DFT results

Sc5HfN5 [C2/m, No. 12]
functional: DFT (r2SCAN)
rigidity modulus: 146 GPa
Young's modulus E: 350 GPa

NbSn2 [Fddd, No. 70]
functional: DFT (r2SCAN)
rigidity modulus: 49 GPa
Young's modulus E: 128 GPa

La2ZrO5 [Pnma, No. 62]
functional: DFT (PBEsol)
rigidity modulus: 53 GPa
Young's modulus E: 138 GPa

BaNi2Si2 [Cmcm, No. 63]
functional: DFT (r2SCAN)
rigidity modulus: 40 GPa
Young's modulus E: 102 GPa